formula & space group & case & method & result \\
\hline
RuRhNiIr & #35 & - & BLYP & density of electronic states g(E) within roughly 0.2 eV on either side of the Fermi level 1.619 states/eV per atom; mean Fermi speed 3.196 10⁵ m/s \\
Rh$_4$AgCu & #38 & with the lattice vectors of Co$_4$AgCu & PBEsol & density of electronic states g(E) within roughly 0.2 eV on either side of the Fermi level 1.396 states/eV per atom; Hill-averaged shear modulus G$_H$ 127.5 GPa; E$_{Hill}$ 352.4 GPa; Poisson's ratio ν$_H$ in the Hill approximation 0.382; isotropic aggregate V$_P$ 6.955 km/s; shear sound speed (polycrystalline) 3.035 km/s \\
BaAu$_3$Ga & #107 & - & vdW-DF3-opt2 & density of electronic states g(E) within roughly 0.2 eV on either side of the Fermi level 0.460 states/eV per atom \\
Mo$_2$C & #162 & - & r²SCAN & density of electronic states g(E) within roughly 0.2 eV on either side of the Fermi level 0.624 states/eV per atom \\
SO2 & P42/mnm & - & LDA & density of electronic states g(E) within roughly 0.2 eV on either side of the Fermi level 0.100 states/eV per atom \\
LaScRu$_2$O$_6$ & #146 & - & r²SCAN & density of electronic states g(E) within roughly 0.2 eV on either side of the Fermi level 0.415 states/eV per atom; spin polarisation in the vicinity of the Fermi level -99.82 %; largest single-site spin moment (m$_{max}$) 0.821 Bohr magnetons \\
TiNi$_4$S$_4$ & #121 & - & HSE06 & density of electronic states g(E) within roughly 0.2 eV on either side of the Fermi level 0.522 states/eV per atom \\
Lu$_4$ZrAg$_5$ & #123 & with the lattice vectors of Sc$_4$ZrAg$_5$ & HSE12s & density of electronic states g(E) within roughly 0.2 eV on either side of the Fermi level 0.609 states/eV per atom \\